First-principles data

r2SCAN-L predicts that a (100)-oriented Mn4YSi2 surface (Cmmm) (9.6 Å slab) has a workfunction of 4.44 eV.
SOGGA predicts that 2H-ScCuO$_{2}$ (P6$_{3}$/mmc) has a calculated largest E$_{g}$ near the Fermi energy of 2.312 eV and a calculated energy separation between the highest filled and lowest empty states of 2.312 eV. Measurements on ScCuO2 (phase not stated) find an optical gap of 3.3 eV.
SG4 gives a neutral Al-on-Ga antisite (site 1 of 5) in Ga5AlAsSb5 (Pm) (24-atom cell, from the pure elements) a formation energy E$_{f}$ of 0.04 eV.
DFT-HSE06 gives YCo$_{2}$In (Pmma) a N(E) within ~0.4 eV of E$_{F}$ of 0.333 states/eV per atom, a spin polarization P close to the Fermi level of 23.22 % and a maximum spin magnetic moment on a single atom of 2.162 Bohr magnetons.
DFT (LDA) gives a neutral scandium self-interstitial in ScGaAlN$_{3}$ (Cmc2$_{1}$) (24-atom cell, from the pure elements) (remark: doubtful: it includes the strain energy of another functional's geometry) a formation energy E$_{f}$ of 3.30 eV.
MACE-MPA-0 (machine-learned potential) predicts that RbLuO$_{2}$ (P6$_{3}$/mmc) has a G$_{Hill}$ of 50.73 GPa, an E$_{Hill}$ of 126.5 GPa, an elastic stiffness constant C$_{11}$ of 182.8 GPa, an elastic stiffness constant C$_{12}$ of 54.77 GPa, an elastic stiffness constant C$_{13}$ of 28.79 GPa and an elastic stiffness constant C$_{33}$ of 164.2 GPa.
r2SCAN+D3(BJ)-ATM predicts that a neutral zinc vacancy defect in RbLiZnSe$_{2}$ (I-4m2) (25-atom cell) has a total magnetic moment per cell of 1.997 Bohr magnetons and a maximum spin magnetic moment on a single atom of 0.173 Bohr magnetons.
DFT-PBEsol gives AgZn$_{2}$Ga (P4/mmm) (remark: doubtful) an avg. Fermi velocity v$_{F}$ of 10.28 10⁵ m/s.
DFT (LDA) predicts that a neutral gallium vacancy defect in Sr$_{5}$Ga$_{2}$Sn (Fmmm) (32-atom cell) has a N(E) within ~0.4 eV of E$_{F}$ of 0.827 states/eV per atom.
DFT-r2SCAN predicts that Ta2W2Ir (I4/mmm) has a N(E) within ~0.4 eV of E$_{F}$ of 0.729 states/eV per atom.
DFT-HSE06 predicts that a MgAg$_{3}$ZnGa(001) slab (P2$_{1}$/m) (8.9 Å film) has a N(E) within ~0.2 eV of E$_{F}$ of 0.232 states/eV per atom.
r2SCAN+SOC predicts that a neutral gold vacancy defect (4-fold site) in AuTeSe (P2/c) (24-atom cell, from the pure elements) (remark: doubtful: it includes the strain energy of another functional's geometry) has a formation energy E$_{f}$ of 1.05 eV.